DFT (PBEsol) gives the band of the O-H stretch of hydrogen-bonded OH bonded to Si (the lower in wavenumber of 2 such; one mode per cell) at the reacting site after the step O-H* + SiMe2(NMe2)2 → O-SiMe(NMe2)2* + CH4 on α-cristobalite SiO2(101) with 4.9 single silanols per nm² (1.6 nm² cell) (remark: not checked against measurements; the product may have lower forms; rough, from few k-points) an I<sub>IR</sub> per cell (in-plane, x + y) of 1400 km/mol.
DFT (PBEsol) predicts that the band of the C-Si stretch of SiH2 bonded to C and Cl (mixed with the skeletal bend at C bonded to four Si; one mode per cell) at the reacting site after the step SiH2Cl2(g) → SiH2Cl* + Cl* (at the two atoms of one dimer (bare Si and bare C)) on Si(001)-(2×1):H surface (termination intact outside the sites involved) (A<sub>cell</sub> = 2.4 nm²) (remark: not checked against measurements; the product may have lower forms; rough, from few k-points) has an I<sub>IR</sub> per cell (in-plane, x + y) of 570 km/mol.
r²SCAN+rVV10 gives the band of the antisymmetric N-H stretch of NH2 bonded to Hf (one mode per cell) at the reacting site after the step N-HfCl3* + NH3 → N-HfCl2(NH2)* + HCl (earlier: HfCl4 binds at N-H and loses Cl as HCl) on β-Si3N4(0001) with 6.0 NH2 and 6.0 NH per nm² (1.5 nm² cell) (remark: not checked against measurements; the product may have lower forms) a surface-normal component of the infrared intensity per cell of 0.0 km/mol.
r²SCAN+rVV10 predicts that the band of the O-H stretch of OH bonded to Hf (one mode per cell) at the reacting site after the step Mo(CO)6 → Mo(CO)5* + CO on hydroxylated monoclinic HfO2(-111), with 2.3 terminal OH and 2.3 bridging OH per nm² (1.3 nm² cell) (remark: not checked against measurements; the product may have lower forms) has a surface-normal component of the infrared intensity per cell of 8.2 km/mol.
r²SCAN+rVV10 gives the band of the O-H stretch of OH bonded to two Al (the higher in wavenumber of 2 such; 2 modes per cell) at the reacting site before the step O-H* + O-HfCl3* → (O)2HfCl2* + HCl (earlier: HfCl4 binds at O-H and loses Cl as HCl) on (0001)-oriented α-Al<sub>2</sub>O<sub>3</sub> with a hydroxylated surface (15.3 bridging OH sites/nm²) (A<sub>cell</sub> = 1.4 nm²) (remark: not checked against measurements) a surface-normal component of the infrared intensity per cell of 30 km/mol.